Formula, System, Functional, Remark, Result
amorphous In-Ga-O with In:Ga = 1:5, "Ga atom (bonded to 4 O; 3.89 Å from the defect) at interstitial H (charge +1; as a hydroxyl; nearest metals Ga at 2.3 Å, Ga at 2.6 Å, Ga at 2.8 Å, Ga at 2.8 Å and Ga at 2.8 Å)", DFT (r2SCAN), such values missed their lab check; a learned potential made the glass, quadrupole coupling C_Q of ⁷¹Ga 17.3 MHz; field-gradient asymmetry η 0.31
amorphous Ga2O3, "Ga atom (bonded to 4 O; to 5 O without the defect; 2.21 Å from the defect) at an O vacancy (charge +2; the missing O was bonded to 3 Ga; nearest metals Ga at 2.1 Å, Ga at 2.2 Å, Ga at 3.0 Å, Ga at 3.1 Å and Ga at 3.3 Å)", DFT (r2SCAN), such values missed their lab check; a learned potential made the glass, quadrupole coupling C_Q of ⁷¹Ga 18.4 MHz; field-gradient asymmetry η 0.87
amorphous In-Ga-O with In:Ga = 2:1, "Ga atom (bonded to 4 O; 3.73 Å from the defect) at an O vacancy (charge 0; the missing O was bonded to 4 In; nearest metals In at 1.8 Å, In at 2.1 Å, In at 2.3 Å, In at 2.7 Å and Ga at 3.7 Å)", LAK on r2SCAN geometries, "such values missed their lab check; a learned potential made the glass; the sign means little, as η is near 1", quadrupole coupling C_Q of ⁷¹Ga 9.8 MHz
amorphous Ga-Zn oxide (Ga:Zn = 1:2), "Ga atom (with a share of the trapped electrons; neighbours O at 1.88, 1.90 and 1.91 Å; nearest metal Zn at 2.42 Å; 4.68 Å from the defect) at interstitial H (charge -1; as a hydroxyl; nearest metals Ga at 2.5 Å, Zn at 2.6 Å, Zn at 2.7 Å, Zn at 2.8 Å and Ga at 2.8 Å)", LAK on r2SCAN geometries, "such values missed their lab check; a learned potential made the glass; metals trap two of the electrons, and in HSE06 such forms are almost never as stable as charge +1", quadrupole coupling C_Q of ⁷¹Ga -13.4 MHz; field-gradient asymmetry η 0.54
amorphous Ga-Zn-O with Ga:Zn = 1:1, "Ga atom (bonded to 4 O; 3.82 Å from the defect) at an O vacancy holding one H (charge +1; as H on metal; the missing O was bonded to 2 Ga and 1 Zn; nearest metals Ga at 1.8 Å, Zn at 2.1 Å, Ga at 2.8 Å, Zn at 2.9 Å and Ga at 3.2 Å)", LAK on r2SCAN geometries, such values missed their lab check; a learned potential made the glass, quadrupole coupling C_Q of ⁷¹Ga -13.1 MHz
amorphous In-Ga-O with In:Ga = 1:1, "Ga atom (bonded to 5 O at 1.84 to 2.00 Å), defect-free, melt-quenched sample 5", r2SCAN with semicore states, such values missed their lab check; a learned potential made the glass, quadrupole coupling C_Q of ⁷¹Ga 8.3 MHz
amorphous In-Ga-O with In:Ga = 1:2, "Ga atom (bonded to 5 O; 2.99 Å from the defect) at an O vacancy (charge +2; the missing O was bonded to 1 In and 2 Ga; nearest metals Ga at 1.7 Å, Ga at 2.0 Å, In at 2.5 Å, Ga at 3.0 Å and Ga at 3.0 Å)", LAK on r2SCAN geometries, such values missed their lab check; a learned potential made the glass, quadrupole coupling C_Q of ⁷¹Ga 8.5 MHz
a-In–Ga–Zn–O with cation ratio In:Ga:Zn = 1:4:1, "Ga atom (bonded to 4 O; to 5 O without the defect; 2.04 Å from the defect) at an O vacancy holding one H (charge +1; as H on metal; the missing O was bonded to 1 In and 2 Ga; nearest metals Ga at 2.0 Å, In at 2.1 Å, Ga at 2.2 Å, Ga at 3.1 Å and In at 3.6 Å)", LAK on r2SCAN geometries, such values missed their lab check; a learned potential made the glass, quadrupole coupling C_Q of ⁷¹Ga -24.1 MHz
amorphous In-Ga-Zn oxide (In:Ga:Zn = 2:3:1), "Ga atom (bonded to 4 O at 1.80 to 1.86 Å) (the lower in coupling of 2 such), defect-free, quenched sample 7", r2SCAN with semicore states, such values missed their lab check; a learned potential made the glass, quadrupole coupling C_Q of ⁷¹Ga -9.9 MHz
low-density amorphous InGaZnO4 (4.75 g/cm³), "Ga atom (bonded to 4 O; 3.42 Å from the defect) at an O vacancy (charge +2; the missing O was bonded to 1 In and 3 Zn; nearest metals Zn at 2.0 Å, Zn at 2.5 Å, In at 2.5 Å, Zn at 2.9 Å and Zn at 3.2 Å)", DFT (r2SCAN), "such values missed their lab check; a learned potential made the glass; the sign means little, as η is near 1", quadrupole coupling C_Q of ⁷¹Ga -18.7 MHz; field-gradient asymmetry η 0.96
amorphous Ga-Zn oxide (Ga:Zn = 2:1), "Ga atom (neighbours O at 1.80, 1.83 and 1.91 Å; H at 1.68 Å; nearest metal Ga at 2.71 Å; 1.68 Å from the defect) at an O vacancy holding one H (charge +1; as H on metal; the missing O was bonded to 3 Ga; nearest metals Ga at 1.6 Å, Ga at 2.2 Å, Ga at 2.7 Å, Zn at 3.2 Å and Ga at 3.5 Å)", HSE06 on r2SCAN geometries, "such values missed their lab check; a learned potential made the glass; the sign means little, as η is near 1", quadrupole coupling C_Q of ⁷¹Ga -18.6 MHz; field-gradient asymmetry η 0.95
a-In–Ga–Zn–O with cation ratio In:Ga:Zn = 1:2:1, "Ga atom (bonded to 5 O at 1.83 to 2.22 Å), defect-free, melt-quenched sample 8", r2SCAN with semicore states, such values missed their lab check; a learned potential made the glass, quadrupole coupling C_Q of ⁷¹Ga -21.9 MHz